DFT-r2SCAN predicts that an O atom (bonded to 3 In and 1 Zn; 3.48 Å from the defect) at interstitial H (charge -1; as H on metal; nearest metals In at 1.8 Å, Ga at 1.8 Å, In at 3.1 Å, Ga at 3.1 Å and In at 3.4 Å) in amorphous In-Ga-Zn oxide (In:Ga:Zn = 3:1:1) (remark: such values missed their lab check; a learned potential made the glass; usually not the lowest form at this charge) has a ¹⁷O quadrupole coupling C_Q (eQV_zz/h) of -2.24 MHz and a quadrupolar asymmetry of 0.88.
transition-state theory on ωB97M-V//r2SCAN+rVV10 gives tetrakis(dimethylamido)hafnium adsorbed on a full inhibitor layer of 1,2,4-triazole (bound by triazole + OH* → C2H2N3* + H2O; 3.4 per nm²) on amorphous SiO₂ with 4.1 OH/nm² (in-plane cell area 1.45 nm², pressure of the gas 10 Pa) (remark: not checked against measurements; one patch of a glass that a learned potential made; the slab has a lower form; with estimated vibrations) a log10(equilibrium coverage) of the molecularly adsorbed species at 250 °C, as a fraction of sites and with reactions neglected of -6.9.
DFT (LDA) predicts that rutile TiO2 with 1 Mg for Ti and 1 O vacancy in 8 formula units (lowest arrangement found, stress-free, space group Cm, the ideal rutile cell's axes a ≤ b, single domain at 0 K and fixed strain) (remark: the same calculation in r2SCAN+rVV10 missed its lab check; the cell is polar, so this may be a frozen ferroelectric's response; undoped rutile TiO2 comes out much too soft) has a smallest eigenvalue of the static dielectric tensor of 60.9, an intermediate principal static relative permittivity of 62.5 and a static dielectric constant εs (largest principal component) of 88.4.
r2SCAN on r2SCAN+rVV10 geometries gives a surface Hf atom (bonded to 5 O and N, and to O of the adsorbate; 1.2 Å below the adsorbate-free surface's top heavy atom; one of 2 alike) beside reacted acetylacetone (enol) (split into C5H7O2 (on Hf) and H (on N)) on HfO₂(001) (monoclinic, aminated, 3.8 bridging NH₂ + 3.8 bridging OH per nm²) (0.95 nm⁻² coverage) (remark: the surface is metastable, as it has a lower form; other products may be lower) a net Bader charge of the hafnium atom in the ground state of 2.63 e, a Q_Bader of Hf (final state, incl. core-hole charge) of 2.78 e and an initial-state ΔBE(Hf 4f7/2) range across like atoms (max − min) of 0.22 eV.
HSE06-D3(BJ)//r2SCAN+rVV10 gives Mo(CO)6 adsorbed on a full inhibitor layer of butyltrihydroxysilane (bound by Si(nBu)(OH)3 + OH* → SiC4H11O3* + H2O; 3.6 per nm²), less one molecule per cell, on amorphous Al₂O₃ with 7.2 OH/nm² (1.11 nm² supercell) (remark: not checked against measurements; one patch of a glass that a learned potential made; the reference layer relaxed to a lower form; the slab has a lower form) an adsorption energy of the intact molecule, negative when bound of -0.77 eV.
DFT-r2SCAN gives F incorporated on the O sublattice adjacent to Mg incorporated on the Ti sublattice (FO–MgTi) in anatase titanium dioxide (net charge -1 e) (remark: such values missed their lab check) an average change in oxygen 1s binding energy from its perfect-crystal value for 2 atoms 2.0 Å from the defect center (initial-state approximation) of -0.29 eV, an average change in oxygen 1s binding energy from its perfect-crystal value for 2 atoms 2.4 Å from the defect center (initial-state approximation) of -0.45 eV, an O 1s initial-state CLS (binding-energy scale, perfect-crystal reference) of one atom at a distance of 3.1 Å from the defect centre of -0.47 eV, an average change in oxygen 1s binding energy from its perfect-crystal value for 4 atoms 3.2 Å from the defect center (initial-state approximation) of -0.05 eV and an O 1s initial-state CLS (binding-energy scale, perfect-crystal reference) of one atom at a distance of 3.9 Å from the defect centre of -0.12 eV.
optB88-vdW//rev-vdW-DF2 gives CO adsorbed on Al/Sc-terminated Al₃Sc(111) (surface cell area 1.16 nm²) (remark: not checked against measurements; at best metastable in rev-vdW-DF2) an E_ads per adsorbate at 0.9 nm⁻² (average, negative = bound) of -1.17 eV, an E_ads per adsorbate at 12.1 nm⁻² (average, negative = bound) of -0.74 eV and an E_ads per adsorbate at 13.8 nm⁻² (average, negative = bound) of -0.67 eV.
DFT-r2SCAN predicts that an O atom (bonded to 1 In, 1 Ga and 1 Zn; 3.99 Å from the defect) at an O vacancy holding two H (charge 0; as two H on metals; the missing O was bonded to 2 In, 1 Ga and 1 Zn; nearest metals In at 2.1 Å, Zn at 2.2 Å, Ga at 2.3 Å, In at 2.6 Å and Zn at 3.0 Å) in amorphous InGaZnO₄ (a-InGaZnO₄) (remark: not checked against measurements; a learned potential made the glass; with the core hole its sign may differ) has an O 1s XPS binding energy shift (initial-state approximation) referenced to the mean of all O sites in the defect-free film of -0.56 eV and an initial-state chemical shift of the O 1s XPS binding energy from the same atom's defect-free value of 0.02 eV.
rev-vdW-DF2 predicts that gaseous GaBr3, the monomer of Ga2Br6 (from the crystal with space group P21/c, 2 formula units per primitive cell) has a μ of 0.00 D and a lowest ω_harm of 78 cm-1.
rev-vdW-DF2 + harmonic transition-state theory predicts that diffusion of subsurface O toward the Al/Rh-terminated RhAl(110) surface (4 O* per cell, areal density 5.3 nm⁻², weakest-binding O emerging from its minimum-energy site ≤ 2.15 Å deep to its minimum-energy surface site, other O* staying adsorbed) (remark: not checked against measurements) has a log10 k (k in s⁻¹) at 200 °C of 11.6, a log10 k (k in s⁻¹) at 300 °C of 11.8 and a log10 k (k in s⁻¹) at 400 °C of 12.0.
DFT-r2SCAN predicts that an interstitial H atom (Hᵢ) in titanium nitride (No. 225) (alternative low-energy site, H coordinated by 1 N, 1.00 Å from the nearest ideal N position) (remark: rough, from a coarse k-mesh) has an Ω_rel of 4.5 Å3.
DFT-r2SCAN gives the 12 non-hydroxyl O atoms (those within 4 Å of the defect) at interstitial H (charge +1; as a hydroxyl; nearest metals In at 2.5 Å, In at 2.5 Å, In at 2.7 Å, In at 2.8 Å and In at 2.9 Å) in amorphous In₂O₃ (a-In₂O₃) (remark: not checked against measurements; a learned potential made the glass; without the cell's charged background, about 0.2 eV higher per unit of positive charge) a site-averaged initial-state O 1s CLBE shift relative to the same sites without the defect of 0.13 eV.